Computed values

With rev-vdW-DF2 with HSE06 band edges, we obtain for W on B's site in Al7BN8 (space group Cm) (an ordered alloy, with the pure elements as reservoirs) (remark: not checked against measurements) a formation energy (EF = Eg/2) of 2.67 eV and a most stable charge state with the Fermi level at midgap of 1 e.

Calculations on Er replacing Zn in Zn7MgSe8 (space group F-43m) (ordered alloy, 4b site with 4 Se nearest neighbors at an average distance of 2.47 Å, chemical potentials set to those of the pure elements) with rev-vdW-DF2 with HSE06 band edges (remark: the guest's 4f shell is frozen; not checked against measurements) yield a formation energy (EF = Eg/2) of -1.58 eV and a most stable charge state with the Fermi level at midgap of 1 e.

Calculations on the Ar interstitial in AlGaSb2 (space group P-4m2) (atomically ordered alloy, each species in equilibrium with its pure elemental phase) with rev-vdW-DF2 with HSE06 band edges (remark: a lower state may be missing; not checked against measurements) yield a formation energy (EF = Eg/2) of 2.93 eV and a most stable charge state with the Fermi level at midgap of 0.00 e.

Calculations on S replacing P in AlGa3P4 (space group P-43m) (atomically ordered alloy, each species in equilibrium with its pure elemental phase) with rev-vdW-DF2 with HSE06 band edges (remark: not checked against measurements) yield a formation energy (EF = Eg/2) of -0.22 eV and a most stable charge state with the Fermi level at midgap of 1 e.

Calculations on Te replacing As in Al3InAs4 (space group P-43m) (atomically ordered alloy, each species in equilibrium with its pure elemental phase) with rev-vdW-DF2 with HSE06 band edges (remark: not checked against measurements) yield a formation energy (EF = Eg/2) of 0.54 eV and a most stable charge state with the Fermi level at midgap of 1 e.

Calculations on Cd replacing B in c-BN (chemical potentials referenced to the elemental phases) with r2SCAN with HSE06 band edges (remark: not converged with the cell's size; not checked against measurements) yield a formation energy (EF = Eg/2) of 11.32 eV and a most stable charge state with the Fermi level at midgap of -1 e.

With rev-vdW-DF2 with HSE06 band edges, we obtain for In replacing Cd in CdTe (chemical potentials referenced to the elemental phases) (remark: not checked against measurements) a formation energy (EF = Eg/2) of 0.18 eV and a most stable charge state with the Fermi level at midgap of 1 e.

Calculations on interstitial H in Dy2O3 (space group Ia-3) (with the pure elements as reservoirs) with rev-vdW-DF2 with HSE06 band edges (remark: a lower state may be missing; the guest's 4f shell is frozen; not checked against measurements) yield a formation energy (EF = Eg/2) of 0.12 eV.

Calculations on Ca replacing Zr in ZrHfO4 (space group P-1) (atomically ordered alloy, each species in equilibrium with its pure elemental phase) with HSE06 (remark: a hybrid suits this metal reservoir poorly; not checked against measurements) yield a formation energy (EF = Eg/2) of 3.81 eV, a most stable charge state with the Fermi level at midgap of -2 e, a defect formation energy ΔHD,q (q = +2, EF = EV) of 5.78 eV, a defect formation energy ΔHD,q (q = +1, EF = EV) of 5.88 eV, a defect formation energy ΔHD,q (q = 0, EF = EV) of 6.75 eV and a defect formation energy ΔHD,q (q = -2, EF = EV) of 9.26 eV.

With r2SCAN with HSE06 band edges, we obtain for interstitial Ag in ferroelectric LiTaO3 (space group R3c) (with the pure elements as reservoirs) (remark: a lower state may be missing; the guest may have taken a host atom's site; not checked against measurements) a formation energy (EF = Eg/2) of 2.10 eV and a most stable charge state with the Fermi level at midgap of 1 e.

With rev-vdW-DF2 with HSE06 band edges, we obtain for Nb replacing Be in wurtzite BeO (chemical potentials referenced to the elemental phases) (remark: not converged with the cell's size; not checked against measurements) a formation energy (EF = Eg/2) of 7.62 eV and a most stable charge state with the Fermi level at midgap of 1 e.

Calculations on B replacing Al in Al8SbAs7 (space group F-43m) (ordered alloy, 16e site, 3As+1Sb neighbours, mean bond 2.49 Å, μi set to the pure elemental phases) with HSE06 (remark: not checked against measurements) yield a formation energy (EF = Eg/2) of 1.93 eV, a most stable charge state with the Fermi level at midgap of 0.00 e and a defect formation energy ΔHD,q (q = 0, EF = EV) of 1.93 eV.

Calculations on Sc replacing Y in trigonal YOF (chemical potentials referenced to the elemental phases) with rev-vdW-DF2 with HSE06 band edges (remark: not checked against measurements) yield a formation energy (EF = Eg/2) of 0.74 eV and a most stable charge state with the Fermi level at midgap of 0.00 e.

With HSE06, we obtain for Ni replacing In in AlInP2 (space group P-4m2) (chemical potentials referenced to the elemental phases) (remark: a hybrid suits this metal reservoir poorly; not checked against measurements) a formation energy (EF = Eg/2) of 0.80 eV, a most stable charge state with the Fermi level at midgap of -1 e, a defect formation energy ΔHD,q (q = 0, EF = EV) of 1.56 eV, a defect formation energy ΔHD,q (q = -1, EF = EV) of 1.94 eV and a defect formation energy ΔHD,q (q = -2, EF = EV) of 3.84 eV.

Calculations on interstitial B in stibnite Sb2S3 (space group Pnma) (with the pure elements as reservoirs) with r2SCAN+rVV10 with HSE06 band edges (remark: a lower state may be missing; not checked against measurements) yield a formation energy (EF = Eg/2) of 0.33 eV and a most stable charge state with the Fermi level at midgap of 1 e.

Calculations on Mn replacing Zr in orthorhombic ZrPbO3 (chemical potentials referenced to the elemental phases) with rev-vdW-DF2 with HSE06 band edges (remark: not checked against measurements) yield a formation energy (EF = Eg/2) of 5.53 eV and a most stable charge state with the Fermi level at midgap of 0.00 e.

Calculations on Au replacing Pb in tetragonal TiPbO3 (chemical potentials referenced to the elemental phases) with r2SCAN with HSE06 band edges (remark: not checked against measurements) yield a formation energy (EF = Eg/2) of 3.80 eV and a most stable charge state with the Fermi level at midgap of -1 e.

Calculations on the Ag interstitial in galena (PbS) (space group Fm-3m) (chemical potentials referenced to the elemental phases) with rev-vdW-DF2 with HSE06 band edges (remark: a lower state may be missing; not checked against measurements) yield a formation energy (EF = Eg/2) of 1.48 eV and a most stable charge state with the Fermi level at midgap of 1 e.

With rev-vdW-DF2 with HSE06 band edges, we obtain for Nb replacing Ti in rhombohedral TiBaO3 (chemical potentials referenced to the elemental phases) (remark: not checked against measurements) a formation energy (EF = Eg/2) of 0.02 eV and a most stable charge state with the Fermi level at midgap of 1 e.

Calculations on Ge replacing Zn in Zn3MgSe4 (space group P-43m) (atomically ordered alloy, each species in equilibrium with its pure elemental phase) with rev-vdW-DF2 with HSE06 band edges (remark: not checked against measurements) yield a formation energy (EF = Eg/2) of 1.84 eV and a most stable charge state with the Fermi level at midgap of 0.00 e.

With rev-vdW-DF2 with HSE06 band edges, we obtain for the Ar interstitial in argutite (GeO2) (chemical potentials referenced to the elemental phases) (remark: a lower state may be missing; not checked against measurements) a formation energy (EF = Eg/2) of 10.59 eV and a most stable charge state with the Fermi level at midgap of 0.00 e.

With HSE06, we obtain for Sn replacing Mg in ZnMgO2 (space group Pmc21) (atomically ordered alloy, each species in equilibrium with its pure elemental phase) (remark: not checked against measurements) a formation energy (EF = Eg/2) of 2.58 eV, a most stable charge state with the Fermi level at midgap of 2 e, a defect formation energy ΔHD,q (q = +2, EF = EV) of -1.29 eV, a defect formation energy ΔHD,q (q = +1, EF = EV) of 1.59 eV and a defect formation energy ΔHD,q (q = 0, EF = EV) of 4.60 eV.

With rev-vdW-DF2 with HSE06 band edges, we obtain for Y on Al's site in Al2SbAs (space group P-4m2) (an ordered alloy, with the pure elements as reservoirs) (remark: not checked against measurements) a formation energy (EF = Eg/2) of -0.09 eV and a most stable charge state with the Fermi level at midgap of 0.00 e.

With r2SCAN with HSE06 band edges, we obtain for W replacing Al in Al3InP4 (space group P-43m) (ordered alloy, at the chemical-potential limit that minimizes the defect formation energy, μ_W = -0.43 eV and μ_Al = -1.08 eV referenced to the elements) (remark: not checked against measurements) a formation energy (EF = Eg/2) of 2.75 eV.